DFT results

- F7Li2Mg2Rb [I4/mmm]: r²SCAN distance between the nearest magnesium and fluorine atoms 1.97 Å, distance between the nearest lithium and fluorine atoms 2.01 Å, distance between the nearest rubidium and fluorine atoms 2.83 Å
- CaFeO6SnSr [F-43m]: r2SCAN+U distance between the nearest iron and oxygen atoms 1.92 Å, distance between the nearest tin and oxygen atoms 2.02 Å, distance between the nearest calcium and oxygen atoms 2.78 Å, distance between the nearest strontium and oxygen atoms 2.78 Å
- Fe5Ni6Cu [Cmmm]: r²SCAN distance between the nearest iron and nickel atoms 2.46 Å, distance between the nearest nickel and copper atoms 2.48 Å
- Cu2GaMg [P63/mmc]: r²SCAN distance between the nearest copper and gallium atoms 2.48 Å, distance between the nearest magnesium and copper atoms 2.64 Å
- Cu4NiPd5 [P4/mmm]: r²SCAN distance between the nearest nickel and palladium atoms 2.56 Å, distance between the nearest palladium and copper atoms 2.57 Å
- AlPd2Sr3 [P21/c]: r²SCAN distance between the nearest palladium and aluminum atoms 2.50 Å, distance between the nearest strontium and palladium atoms 3.06 Å
- C18H18ClNO [P-1]: r2SCAN+rVV10 distance between the nearest hydrogen and nitrogen atoms 1.03 Å, distance between the nearest carbon and hydrogen atoms 1.08 Å, distance between the nearest carbon and oxygen atoms 1.25 Å, distance between the nearest carbon and nitrogen atoms 1.34 Å, NN C–C separation 1.39 Å, distance between the nearest carbon and chlorine atoms 1.74 Å
- Cs3NaS6Th2 [C2/m]: r2SCAN+rVV10 distance between the nearest thorium and sulfur atoms 2.80 Å, distance between the nearest sodium and sulfur atoms 2.98 Å, distance between the nearest cesium and sulfur atoms 3.40 Å
- GaPt2 [Fm-3m]: r²SCAN distance between the nearest platinum and gallium atoms 2.52 Å
- C7H11Cl3O [P-1]: r2SCAN+rVV10 distance between the nearest carbon and hydrogen atoms 1.09 Å, distance between the nearest carbon and oxygen atoms 1.22 Å, distance between the nearest carbon and chlorine atoms 1.77 Å
- Al2ScZr [P4/mmm]: r²SCAN distance between the nearest zirconium and aluminum atoms 2.99 Å, distance between the nearest scandium and aluminum atoms 3.01 Å
- PdTa3 [Cmmm]: r²SCAN distance between the nearest tantalum and palladium atoms 2.75 Å, NN Ta–Ta separation 2.82 Å